gas-phase ion-pair formation e⁻ + SnCl2(NCMe) → SnCl2⁻ + MeCN⁺ + e⁻, NCMe: acetonitrile by B2GP-PLYP-D3(BJ)//ωB97X-D3(BJ) (remark: not checked against measurements) => 0 K thermochemical limit for the reaction 11.13 eV
the gas-phase dissociative electron attachment e⁻ + ScEtCl2 → ScEtCl⁻ + Cl by CCSD(T)//ωB97X-D3(BJ) (remark: not checked against measurements; spin-contaminated) => 0 K thermochemical limit for the reaction 4.39 eV
dissociative electron attachment to gas-phase Ir(SiH3) giving Ir⁻ + SiH3 by B2GP-PLYP-D3(BJ)//ωB97X-D3(BJ) (remark: not checked against measurements) => 0 K thermochemical limit for the reaction 1.63 eV
gas-phase dissociative ionization e⁻ + Sb(vinyl)2 → Sb(vinyl) + C2H3⁺ + 2 e⁻ by B2GP-PLYP-D3(BJ)//ωB97X-D3(BJ) (remark: not checked against measurements) => 0 K thermochemical limit for the reaction 11.27 eV
gas-phase ion-pair formation e⁻ + Nb(OEt)3 → Nb(OEt)2⁺ + OEt⁻ + e⁻ by ωB97M-V//ωB97X-D3(BJ) (remark: not checked against measurements) => 0 K thermochemical limit for the reaction 9.11 eV
gas-phase dissociative ionization e⁻ + Mn(EtCp)2 → Mn(EtCp)⁺ + EtCp + 2 e⁻ by ωB97M-V//ωB97X-D3(BJ) (remark: not checked against measurements; a ground state's spin is unsure) => 0 K thermochemical limit for the reaction 9.55 eV
the gas-phase dissociative ionization e⁻ + OsO2Cl2 → OsO2Cl⁺ + Cl + 2 e⁻ by PBE0-D3(BJ)//ωB97X-D3(BJ) (remark: not checked against measurements) => 0 K thermochemical limit for the reaction 12.47 eV
gas-phase EI fragmentation HfO(OH) + e⁻ → [Hf(OH)]⁺ + O + 2e⁻ by ωB97M-V//ωB97X-D3(BJ) (remark: not checked against measurements; spin-contaminated) => 0 K thermochemical limit for the reaction 13.58 eV
dissociative attachment of a free electron to MoF2(OH) (gas phase, products MoF(OH)⁻ and F) by r2SCAN-D4//ωB97X-D3(BJ) (remark: not checked against measurements; a ground state's spin is unsure) => 0 K thermochemical limit for the reaction 4.64 eV
the gas-phase dissociative ionization e⁻ + nPr → CH3CH2CH + H⁺ + 2 e⁻, parent molecule: propyl radical by CCSD(T)//ωB97X-D3(BJ) (remark: not checked against measurements; a ground state's spin is unsure) => 0 K thermochemical limit for the reaction 18.19 eV
dissociative ionization of gaseous GeH(NH2)2 to GeH(NH2)⁺ + NH2 + 2e⁻ by electron impact by PBE0-D3(BJ)//ωB97X-D3(BJ) (remark: not checked against measurements) => 0 K thermochemical limit for the reaction 10.52 eV
gas-phase dissociative ionization e⁻ + TiMeCl2 → TiMeCl + Cl⁺ + 2 e⁻ by r2SCAN-D4//ωB97X-D3(BJ) (remark: not checked against measurements) => 0 K thermochemical limit for the reaction 17.96 eV